Crystal  Symmetry  Case  Method  Remark  Result
O on Te's site beside O on Te's site in the same plane in free-standing monolayer 2H-MoTe2  -  -  r2SCAN+rVV10  not checked against measurements  binding energy of the complex (neutral pair from neutral constituents, > 0 is attractive) -0.15 eV
MoSi2  I4/mmm  substitutional Si on the Mo sublattice paired with a single Mo vacancy  DFT-r2SCAN  not checked against measurements; may not be converged with the cell's size  binding energy of the complex (Mo vacancy and Si on Mo's site, > 0 is attractive) 0.41 eV
adjacent Hf-on-Mo and O-on-S substitution pair in suspended monolayer 2H-MoS2  -  -  r2SCAN+rVV10  not checked against measurements  binding energy of the complex (neutral pair from neutral constituents, > 0 is attractive) 0.58 eV